Crystal  Space group  Case  Theory  Remark  Energy relative to the Imm2 order [meV/atom]
LuYAl2O6  Pmma  Pmma order with 33% unlike pairs  GGA-PBE  -  1.336
Ga3PAs2  Cc, monoclinic  -  SevenNet-0 (machine-learned potential)  -  -0.110
Ga2AlN3  Cc, monoclinic  -  GGA-PBEsol  -  -0.183
Sc2GaAl2Sb5  Cc, monoclinic  -  LDA  doubtful: it includes the strain energy of another functional's geometry  2.632
SnGe2C3  Cc, monoclinic  Cc ordering  PET-MAD-S 1.6 (machine-learned potential)  -  -0.806
Cd3SSe2  Cc, monoclinic  -  GGA-PBE  -  -0.293
TaNbSb2  P1, triclinic  P1 site ordering, fraction of unlike pairs = 69%  HSEsol  doubtful: it includes the strain energy of another functional's geometry  1.222
GeSc2Se2Te2  C2, monoclinic  C2 ordering  GGA-PBEsol  -  -0.320
TaNbN2  Cm, monoclinic  -  MACE-MPA-0 (machine-learned potential)  -  -1.500
Cu2GeSe3 (copper germanium selenide)  Cm, monoclinic  -  PW91  doubtful: it includes the strain energy of another functional's geometry  49.49
In2AuSb3  Cc, monoclinic  -  RPBE  doubtful: it includes the strain energy of another functional's geometry  0.662
LaLuAl2O6  Pmma, orthorhombic  Pmma site ordering, fraction of unlike pairs = 33%  MACE-MPA-0 (machine-learned potential)  -  7.889
In2GaN3  Cc  -  r²SCAN  doubtful: it includes the strain energy of another functional's geometry  -5.903
Ga2AlP3  Cm, monoclinic  -  HSE06  doubtful: it includes the strain energy of another functional's geometry  -0.151